Calculated properties

Within r²SCAN-D4/SMD//B3LYP-D4 with 12 explicit outer waters, the aqueous ligand exchange [CrCl(H2O)5]²⁺ + Cl⁻ → [CrCl2(H2O)4]⁺ + H2O (remark: the same calculation in ωB97M-V/SMD missed its lab check; the method's mean absolute error on like measurements is 1.9 log units) is found to have a log10 of the stability constant at 25 °C of -1.3.
Within ωB97M-V/SMD//B3LYP-D4 with 12 explicit outer waters, the displacement of H2O from [Fe(H2O)6]³⁺ by C2H3N to form [Fe(C2H3N)(H2O)5]³⁺ in aqueous solution (ligand, in any protonation state: acetonitrile) (remark: this method missed its lab check; the method's mean absolute error on like measurements is 1.8 log units; a structure keeps a stray imaginary mode) is found to have a log10 of the stability constant at 25 °C of -2.5 and a ΔG°_rxn(25 °C) of 14.3 kJ mol⁻¹.
the aqueous equilibrium [Ga(H2O)6]³⁺ + C2H6O7P2²⁻ ⇌ [Ga(C2H6O7P2)(H2O)4]⁺ + 2 H2O (ligand, in any protonation state: 1-hydroxyethane-1,1-diphosphonate) was studied in PBE0-D3(BJ)/SMD//B3LYP-D4 with 12 explicit outer waters (remark: the same calculation in ωB97M-V/SMD missed its lab check; the method's mean absolute error on like measurements is 2.2 log units), where its log10 of the stability constant at 25 °C equals 9.7.
the aqueous equilibrium [Cu(H2O)6]²⁺ + H2PO2⁻ ⇌ [Cu(H2PO2)(H2O)5]⁺ + H2O (ligand, in any protonation state: hypophosphite) was studied in ωB97M-V/SMD//B3LYP-D4 with 12 explicit outer waters (remark: this method missed its lab check; the method's mean absolute error on like measurements is 1.8 log units), where its log10 of the stability constant at 25 °C equals 3.0 and its ΔG°_rxn(25 °C) equals -17.1 kJ mol⁻¹.